HSE06+SOC predicts that positive charge carriers (holes) in rhombohedral Bi2CaO6Zr (space group R3) (remark: The holes are so heavy that they may hop rather than move in bands, which the calculation assumes) has a peak relaxation-time-normalized power factor at 300 K of 10 ×10¹⁰ W/(m K² s), a peak relaxation-time-normalized power factor at 600 K of 9.6 ×10¹⁰ W/(m K² s) and a peak relaxation-time-normalized power factor at 900 K of 9.9 ×10¹⁰ W/(m K² s).
r²SCAN+rVV10 predicts that CdInSbSe (space group R3m) (at 300 K) has a lattice heat conductivity of 6.0 W/m-K, an isotope-pure lattice thermal conductivity (LTC) of 6.1 W/m-K, a phonon thermal conductivity κph in grains of size 100 nm of 2.9 W/m-K, a lattice thermal diffusivity αL of 4.8 mm²/s, a CV of 1.26 MJ/(m³ K) and an anharmonic linewidth/frequency (heat-capacity-weighted, %) of 2.3.
DFT-r2SCAN predicts that cubic F3NSr3 (space group Pm-3m) has a mean on-site force constant Φii of Sr of 112 N/m, a mean on-site force constant Φii of N of 115 N/m and a mean on-site force constant Φii of F of 48 N/m.
DFT-r2SCAN gives C15 Mo2Zr (space group Fd-3m) a Drude plasma energy of 5.1 eV, an rms Fermi velocity √⟨v_F²⟩ of 0.60 ×10⁶ m/s, a D(EF) including both spins of 0.50 per eV per atom, an electron–phonon mass-enhancement parameter λ of 0.29, a transport e-ph coupling strength (λtr) of 0.30 and a phonon energy at which the cumulative transport electron-phonon coupling reaches half its total of 21 meV.
r²SCAN+U predicts that orthorhombic F2HMn2O3P (space group Pnma) (for T = 300 K) has a median phonon MFP for thermal transport of 23 nm, a κ-weighted median phonon speed of 2.7 km/s and a median relaxation time τ of the heat carriers of 8.0 ps.
r²SCAN+U predicts that rhombohedral CoF6Sn (space group R-3) (for T = 300 K) has a lattice thermal conductivity (κl) along [100] of 4.8 W/m-K, a LTC along the b-axis of 4.8 W/m-K and a c-axis phonon thermal conductivity kph of 6.9 W/m-K.
DFT-r2SCAN predicts that tetragonal AsBaFZn (space group P4/nmm) has an average electronic permittivity εel of 6.95.
DFT-r2SCAN predicts that orthorhombic O5Si2Sr (space group Cmce) has a temperature coefficient of the band gap at 300 K of -0.88 meV/K, a zero-point renormalisation (ZPR) of Eg of -738 meV, an Eg(300 K) − Eg(static lattice) of -881 meV, an Eg(300 K) − Eg(0 K) of -143 meV and an average electronic permittivity εel of 3.20.